Calculated properties

compound; symmetry; method; remark; calculated gap between filled and empty bands at the mesh's k-points, which can be wider than the band gap (0 if under 0.1 eV) [eV]
Dy3Mn6Al2; I-42m; GGA-PBE; 4f levels left out; 0.00